Computed values

We ran HSE06+D3(BJ) on the sulfur-vacancy–hydrogen complex near the interface of amorphous-SiO2-capped monolayer MoS2 (1.5 Å from interface 1 in monolayer MoS2) (remark: one site in one model; one charge is only metastable; this method missed its lab check) and found that its trap level E_t(-1/-2) measured from E_V of the MoS2 monolayer is 2.49 eV.

We ran TASK on V_O near the a-Al2O3/1L-MoS2 interface (distance to interface 2 = 2.8 Å, in a-Al2O3, Al coordination number 3) (remark: one site in one model; one charge is only metastable; a nearby site is lower; a lower state of another sort isn't counted; includes a wider rearrangement of the stack; a lower structure may be missing; the same calculation in HSE06 missed its lab check) and found that its trap level E_t(+2/+1) measured from E_V of the MoS2 monolayer is 1.86 eV.